With MACE-MPA-0 (machine-learned potential), we obtain for Hf₃SnO₈ (P4̄m2, tetragonal) a mean atomic volume of 11 Å³/atom.